According to transition-state theory on r²SCAN+rVV10, the reaction RuCpEt(CO)2 → Ru(C5H5)Et(CO)* + CO* (RuCpEt(CO)2 = dicarbonyl(cyclopentadienyl)(ethyl)ruthenium) at a full inhibitor layer of butanethiol (bound by BuSH → C4H9S* + ½ H2; 5.6 per nm²), less one molecule per cell, on bare TiN(100) (1.78 nm² cell, gas at 10 Pa) (remark: not checked against measurements; a higher saddle may lie on the way; a spectator ligand has slipped on or left its metal; an unconfirmed saddle; its electronic state is in doubt; the inhibitors move aside, over an unknown barrier; the product can fall back, so it assumes a further step that takes 1 s; the reference layer relaxed to a lower form; with estimated vibrations) has a base-10 logarithm of the per-site net rate in s⁻¹ at 150 °C, assuming no competing reactions of -37.3, a base-10 logarithm of the per-site net rate in s⁻¹ at 250 °C, assuming no competing reactions of -33.3 and a base-10 logarithm of the per-site net rate in s⁻¹ at 350 °C, assuming no competing reactions of -30.5.
At the transition-state theory on ωB97M-V//r²SCAN+rVV10 level, tris(methylcyclopentadienyl)yttrium adsorbed on a full inhibitor layer of aniline (bound by aniline + OH* → C6H6N* + H2O; 4.2 per nm²), less one molecule per cell, on amorphous HfO2 with 6.7 OH/nm² (1.19 nm² cell, gas at 10 Pa) (remark: not checked against measurements; one patch of a glass that a learned potential made; with estimated vibrations) shows a log10(θ) at adsorption-desorption equilibrium for the intact molecule, 250 °C, reactions ignored of -4.0.